Simulation summary

With r²SCAN, we obtain for an O atom (bonded to 2 In and 2 Zn; 3.53 Å from the defect) at interstitial H (charge +1; as a hydroxyl; nearest metals Zn at 2.3 Å, Zn at 2.4 Å, In at 2.4 Å, Zn at 2.4 Å and In at 2.8 Å) in amorphous In-Zn oxide (In:Zn = 1:2) (remark: not checked against measurements; a learned potential made the glass; without the cell's charged background, about 0.2 eV higher per unit of positive charge; with the core hole its sign may differ) an initial-state O 1s binding-energy shift (relative to its element's mean in the defect-free film) of 0.18 eV and an initial-state O 1s binding-energy shift (relative to the same atom without the defect) of 0.10 eV.
With r²SCAN, we obtain for an In atom (bonded to 5 O; to 6 O without the defect; 2.47 Å from the defect) at an O vacancy (charge +2; the missing O was bonded to 1 In, 1 Ga and 1 Zn; nearest metals Ga at 2.3 Å, In at 2.5 Å, Zn at 2.7 Å, Ga at 2.7 Å and Ga at 3.2 Å) in amorphous InGaZnO4 (remark: such values missed their lab check, which had only other elements; a learned potential made the glass) a quadrupole coupling C_Q of ¹¹⁵In of -160 MHz and a field-gradient asymmetry η of 0.84.
With HSE06 on r²SCAN geometries, we obtain for interstitially incorporated Cu in amorphous Al3O3N (ground-state site in each structural model, averaged over models) (remark: not checked against measurements; a learned potential made the glass; a charge between them is left out, as it didn't stay on the guest) a transition level above valence band (+1/-1) of 3.76 eV.
Calculations on an O atom (bonded to 1 In, 1 Ga and 1 Zn; 2.90 Å from the defect) at an O vacancy holding one H (charge -1; as H on metal; the missing O was bonded to 3 In; nearest metals In at 1.5 Å, In at 2.2 Å, Ga at 2.5 Å, In at 2.7 Å and In at 3.5 Å) in amorphous In-Ga-Zn-O (In:Ga:Zn = 3:1:2) with r²SCAN (remark: not checked against measurements; a learned potential made the glass; it may ionize in a larger cell; metals trap two of the electrons, and in HSE06 such forms are almost never as stable as charge +1; includes a lasting rearrangement of the glass; without the cell's charged background, about 0.2 eV higher per unit of positive charge; with the core hole its sign may differ) yield an initial-state O 1s binding-energy shift (relative to its element's mean in the defect-free film) of -0.35 eV and an initial-state O 1s binding-energy shift (relative to the same atom without the defect) of -0.01 eV.
With B3LYP-D4/C-PCM, we obtain for the intermediate in the aqueous cleavage of the Si-Si bond of Si(SiH3)(PH2)(OH)-SiH3 (a cluster model of silicon with phosphorus) by HF2⁻ (3 further explicit waters, etchant at 1 mol/L, associative path; at this point: adduct) a Si-Si distance (bond to the leaving group) of 2.358 Å, a Si-F distance (new bond) of 1.818 Å and an angle between the new bond and the bond to the leaving group of 86 degrees.
Calculations on Ni adatom on free-standing 1H-MoSe2 monolayer with a Mo monovacancy with HSE06+rVV10 on r²SCAN+rVV10 geometries (remark: the same calculation in r2SCAN+rVV10 missed its lab check) yield a binding energy (at its deepest site, against the free atom, positive if bound) of 6.53 eV, an energy relative to the free atom (at the transition state for passing through) of -6.37 eV, an energy relative to an adatom on the pristine sheet (at its deepest site) of -4.55 eV and an energy relative to an adatom on the pristine sheet (at the transition state for passing through) of -4.39 eV.
Calculations on CO2 on am-HfO2 with a surface OH concentration of 6.7×10¹⁴ cm⁻² (non-dissociative adsorption, θ = 0.84 nm⁻²) with HSE06-D3//r²SCAN+rVV10 (remark: not checked against measurements; one small patch, and a learned potential made the glass; at best metastable, as a reacted form is lower in r2SCAN+rVV10) yield an adsorption energy (negative if bound) of -0.48 eV.
Calculations on O trapped at a vacancy in Mo (Im-3m) (vacancies in equilibrium, under 1 bar each of H2O and H2, if no compound forms) with r²SCAN+rVV10 on rescaled r²SCAN geometries (remark: not checked against measurements) yield a log10 of the solubility in O atoms per host atom (100 °C) of -33.9, a log10 of the solubility in O atoms per host atom (400 °C) of -19.4 and a log10 of the solubility in O atoms per host atom (800 °C) of -12.4.